DD-RSH-CAM predicts that La2MgO6Ti (C2/m) has a calculated Eg^dir of 6.301 eV.

DFT-r2SCAN predicts that AlGa3N4 (Amm2) has a ΔHf of -0.8 eV/atom.

WC gives CuMoNbRu (P2/m) a DOS within ~0.2 eV of EF of 0.726 states/eV per atom, an average band velocity magnitude at EF of 4.464 10⁵ m/s, a Drude plasma energy ħω_p averaged over directions of 5.951 eV and a directionally averaged resistivity–mean free path product of 7.893 10⁻¹⁶ Ω m².

DFT (LDA) gives AgTe2Y (R3m) a mean atomic volume of 32 Å3/atom.

WC predicts that NbNiSi (P4/nmm) has a calculated band gap of 0.0 eV.

DD-PBE0 gives KSrBiI6 (P312) a calculated Eg^dir of 4.500 eV.

DFT-r2SCAN predicts that ZnZr3 (P-6m2) has a DOS within ~0.2 eV of EF of 0.981 states/eV per atom, an average band velocity magnitude at EF of 3.234 10⁵ m/s, a Drude plasma energy ħω_p averaged over directions of 4.116 eV, a Drude ħω_p (ab-plane component) of 4.410 eV, an ωp ∥ c of 3.454 eV and a directionally averaged resistivity–mean free path product of 11.48 10⁻¹⁶ Ω m².

WC predicts that CSbSc2 (P63/mmc) (remark: doubtful: it includes the strain energy of another functional's geometry) has a ΔHf of -0.9 eV/atom.